First-principles data

crystal	case	method	average nearest-neighbor distance [Å]	mean Zn-site bond distance (CN = 12) [Å]
L12 TiZn3	at the lattice parameters of TiPd3	PBEsol	2.734	2.734